{"compound": "silver aluminate (AgAlO2)", "space_group": "Pna21", "system": "O-site P (3-fold site), 1 in every 16 substituted", "method": "optPBE-vdW", "calculated energy separation between the highest filled and lowest empty states [eV]": 0.152}
{"compound": "CrIr3", "space_group": "Pm-3m", "system": "Nb substituting for Ir, 4.17% Nb", "method": "GGA-PBEsol", "DOS within ~0.4 eV of EF [states/eV per atom]": 0.801, "spin polarisation near the Fermi level [%]": 30.85, "total magnetization of the cell [Bohr magnetons]": 9.326, "highest spin magnetic moment among all atomic sites [Bohr magnetons]": 1.619}
{"compound": "NaAg2SbBr6", "space_group": "R3", "system": "neutral Ag interstitial, 30-atom simulation cell, with respect to the elemental phases", "method": "r2SCAN+D3(BJ)", "formation enthalpy [eV]": 1.71}
{"compound": "intermetallic VPt14Ni", "space_group": "P4/mmm", "system": "neutral Pt vacancy (site 2 of 5), calculated in a cell of 32 atoms", "method": "r²SCAN", "remark": "doubtful", "total magnetization of the cell [Bohr magnetons]": 6.966}
{"compound": "gold cobalt oxide (AuCoO2)", "space_group": "R-3m", "system": "(10-10) surface, film thickness 8.3 Å", "method": "r2SCAN+rVV10", "magnetic moment per atom [μB per atom]": 0.30}
{"compound": "intermetallic Fe3Co5Ni2", "space_group": "Cm", "method": "BEEF-vdW", "DOS within ~0.4 eV of EF [states/eV per atom]": 1.086, "spin polarisation near the Fermi level [%]": -51.51, "highest spin magnetic moment among all atomic sites [Bohr magnetons]": 2.455}
{"compound": "CrPO5", "system": "sheet", "method": "GGA-PBEsol", "ionization energy [eV]": 6.87}
{"compound": "ordered K0.5Li0.5TaO3", "space_group": "R3", "method": "RPA@r2SCAN", "remark": "doubtful: it includes the strain energy of another functional's geometry", "mixing energy relative to LiTaO3 and KTaO3 in the R3c structure [meV per atom]": 58.33}
{"compound": "K2NiF4-type potassium tetrafluorozincate(100) surface", "system": "film thickness 10.2 Å", "method": "HSE", "surface energy σ [J/m^2]": 0.35}
{"compound": "La6CoTe2", "space_group": "P31m", "system": "Y substituting for La (13-fold site), 1 in 18", "method": "r2SCAN+SOC", "DOS within ~0.4 eV of EF [states/eV per atom]": 1.028}
{"compound": "lithium oxide (Li2O)", "space_group": "P42/mnm", "system": "(101) surface, film thickness 10.0 Å", "method": "r2SCAN+D4", "ionization energy [eV]": 4.17}
{"compound": "intermetallic Ti4Ag7Au", "space_group": "I4mm", "method": "GGA-PBEsol", "average volume per atom [Å3/atom]": 16.6}